Simulation summary

InGaZnO₄ in the amorphous phase, O atom (bonded to 2 Ga and 1 Zn; 3.86 Å from the defect) at interstitial H (charge -1; as a hydroxyl; nearest metals Zn at 2.2 Å, Ga at 2.2 Å, Ga at 2.6 Å, Zn at 2.8 Å and In at 3.1 Å) by LAK on r2SCAN geometries (remark: such values missed their lab check; a learned potential made the glass; metals trap two of the electrons, and in HSE06 such forms are almost never as stable as charge +1; includes a lasting rearrangement of the glass) => C_Q (e²qQ/h) of ¹⁷O 4.38 MHz